DFT results

* PuSi₂ in P6/mmm: r2SCAN unscreened plasma energy of free electrons 2.02 eV, lowest plasmon 16.04 eV, plasmonic quality −ε1/ε2 at 633 nm 0.03, sunlight absorbed by an opaque piece 42 %, daylight through a 10 nm film 19 %, mean interband ε2 from 800 to 2500 nm 41